| crystal | space group | system | functional | remark | result |
|---|---|---|---|---|---|
| beta-Si<sub>3</sub>N<sub>4</sub> | - | Ag interstitial (Ag<sub>i</sub>), charge +1, atom: Ag with 9 N at 2.39 to 2.82 Å and 5 Si at 2.75 to 3.08 Å, part of the defect | HSE06 ΔSCF on r2SCAN geometries | such values missed their lab check, which had only other elements | core-level Ag 3d binding-energy shift (relative to Ag on Si's site at charge -3) 4.60 eV |
| α-quartz SiO<sub>2</sub> | P3<sub>2</sub>21, No. 154 | Ag interstitial (Ag<sub>i</sub>), charge +1, atom: Ag with 6 O at 2.23 to 2.61 Å, part of the defect | HSE06 ΔSCF on r2SCAN geometries | such values missed their lab check, which had only other elements | core-level Ag 3d binding-energy shift (relative to Ag on Si's site at charge -1) -0.04 eV |